DFT results

1. uncovered (0001) face of ruthenium, C atom (in C2H5S; bonded to 3 H and C) of the adsorbed product of the step EtSH → SEt* + H* (EtSH dissociates at a bond to H), coverage 0.99 per nm²: RPBE ΔSCF on r²SCAN+rVV10 geometries (remark: not checked against measurements; the product may have lower forms) core-level C 1s binding-energy shift (relative to C bonded to 3 H and C in gaseous EtSH, after adding the adsorbate-free surface's work function) -0.97 eV
2. A-La2O3, oxygen vacancy, in its lowest form at each charge: DD-r²SCAN (remark: its two charges lie on unlike sites or axes; not checked against measurements) transition level above valence band (+2/+1) 4.09 eV, pressure coefficient of the transition level's height above the valence band (+2/+1) 9 meV/GPa, pressure coefficient of the transition level's depth below the conduction band (+2/+1) -6 meV/GPa
3. Hf0.5Zr0.5O2, polar orthorhombic phase (Pca21), clamped to the polar phase's (111) plane at +3% biaxial strain, in its own lowest orientation, one quasi-random Hf16Zr16O64 cell: DFT-PBEsol (remark: not checked against measurements) shortest edge of the pseudocubic cell 5.099 Å, middle edge of the pseudocubic cell 5.103 Å, longest edge of the pseudocubic cell 5.314 Å
4. free-standing (100) slab of tetragonal (P42/nmc) HfO2 with 8 cation layers, indexed on a 3.6 × 3.6 × 5.2 Å cell, with 3 × (O added as a peroxide) on each face per 37 Å² cell: r²SCAN+rVV10 (remark: not checked against measurements; it may have no barrier to the lower form; only metastable) surface stress along the cell's 5.16 Å edge (positive if tensile) 1.11 N/m, surface stress perpendicular to the cell's 5.16 Å edge (positive if tensile) 0.99 N/m, magnitude of the shear surface stress along the cell's 5.16 Å edge 0.34 N/m
5. V_O centre in the near-interface region of the SiO2/4H-SiC(11-20) system, 0.6 Å into the amorphous SiO2 from interface 1, at a site bonded to 2 Si, Fermi level at the VBM of 4H-SiC, against O2 molecules: DFT-r2SCAN (remark: one site in one model; not checked against measurements) formation energy (charge +2) 5.62 eV, formation energy (charge +1) 5.04 eV, formation energy (charge 0) 4.96 eV
6. clean (0001) facet of α-Al2O3, reaction Al* + CH3COOH(g) → Al(CH3COO)* + H* (on O) at a top Al atom (originally bonded to 3 O), 1.37 nm² cell: HSE06-D3(BJ)//r²SCAN+rVV10 (remark: not checked against measurements) reaction energy of the ligand's uptake -2.42 eV
7. H⁺ fragment ion production via e⁻ + SiHFI → SiFI + H⁺ + 2e⁻ in the gas phase: ωB97M-V//ωB97X-D3(BJ) (remark: not checked against measurements) thermochemical threshold energy at 0 K 15.25 eV
8. Mg in place of Ga at the 180° domain wall on (10-10) in wurtzite GaN, the zigzag inversion boundary IDB*, charge -1, one defect per 99 Å² of wall, wall moving held flat: HSE06 on r²SCAN+rVV10 geometries (remark: not checked against measurements; uncorrected for its images' field, which can attract the wall) barrier for the wall to step through the defect (easier direction) 3.373 eV, barrier for the wall to step through the defect (harder direction) 3.565 eV, highest overall climb for the wall to pass the defect (easier direction) 3.545 eV, highest overall climb for the wall to pass the defect (harder direction) 3.565 eV
9. the gas-phase dissociation AlHEt2 → AlEt2 + H: PBE0-D3(BJ)//ωB97X-D3(BJ) (remark: not checked against measurements) bond dissociation energy at 0 K 3.38 eV
10. TaN in P-6m2, He_i migration: RPBE on rescaled r²SCAN geometries (remark: not checked against measurements) migration barrier for diffusion in three dimensions (without zero-point energy) 2.44 eV, migration barrier for diffusion in three dimensions (with zero-point energy from r2SCAN) 2.41 eV
11. reaction 12 IrSi(s) + Si3H8(g) → 3 Ir4Si5(s) + 4 H2(g): optB88-vdW//rev-vdW-DF2 (remark: not checked against measurements) electronic reaction energy -2.02 eV, reaction free energy with each gas at 1 bar (200 °C) -3.16 eV, reaction free energy with each gas at 1 bar (300 °C) -3.37 eV, reaction free energy with each gas at 1 bar (400 °C) -3.58 eV
12. layered hexagonal (held flat) Al0.67Sc0.33N with Y on 4.17% of the cation sites, stress-free, one quasi-random Al30Sc16Y2N48 cell: DFT (LDA) (remark: not checked against measurements) energy relative to the wurtzite phase 44.2 meV per formula unit
13. an extra K atom in amorphous Al3O3N, charge +1, Fermi level at mid-gap, mean over cells' lowest sites: DD-PBE0 on r²SCAN geometries (remark: not checked against measurements; a learned potential made the glass; the glass settled further in some cells) solution energy (against a free K atom) -1.02 eV
14. Pca21-phase Hf0.5Zr0.5O2 with Nb on 12.5% and vacancies on 3.12% of the cation sites, the vacancies compensating the dopant charge, stress-free, one quasi-random Zr14Hf13Nb4O64 cell, uniform polarization reversal through the tetragonal structure: DFT-PBEsol (remark: not checked against measurements; the band's highest image may be no saddle; the tetragonal structure is no minimum here, so the path may pass by others) switching barrier 55.5 meV per formula unit
15. wurtzite-type AlN with boron substituted on 8.33% and lutetium on 8.33% of the cation sites, stress-free, one quasi-random Al40B4Lu4N48 cell: DFT-r2SCAN longitudinal sound speed along c at open circuit 9.42 km/s
16. the gas-phase reaction Pt(CH3)3Cp → Pt(CH3)2Cp + CH3: r²SCAN-D4//PBE0-D3(BJ) (remark: not checked against measurements) reaction enthalpy at 298 K 201.8 kJ/mol